compound; space group; functional; magnetic moment [μB per atom]
hexagonal CCdHf2; P63/mmc; r2SCAN meta-GGA; 0.00
A15 Nb3Os; -; r2SCAN meta-GGA; 0.00
orthorhombic CaMgPd; Pnma; r²SCAN+rVV10; 0.00
tetragonal AlMo2O6; P42/mnm; HSE06 hybrid DFT; 0.00